TiO(SO4)·H2O in P212121 / r²SCAN / formation energy -1.9 eV/atom
B3SeS2 in C2/m / HSE / formation energy -0.4 eV/atom
OsRu2Zr3B3 in Pmma / r²SCAN / formation energy -0.7 eV/atom
AlNiLiBr6 in P312 / r²SCAN / formation energy -1.1 eV/atom
HfCu3S4 in Amm2 / r²SCAN / formation energy -0.8 eV/atom
Ta7Se2S in C2/m / r2SCAN+rVV10 / formation energy -0.5 eV/atom
ZnYAsO in P63mc / r2SCAN+rVV10 / formation energy -1.9 eV/atom
Sn13Ge4 in Fd-3m / r²SCAN / formation energy 0.1 eV/atom
AgBO2 in P21/c / r²SCAN / formation energy -1.6 eV/atom
Zn2BPN4 in Pc / r²SCAN / formation energy -0.7 eV/atom
Tl6PtSe2 in R-3 / r2SCAN+rVV10 / formation energy -0.3 eV/atom
Ti16Ge8O47Se in Pm / HSE / formation energy -2.6 eV/atom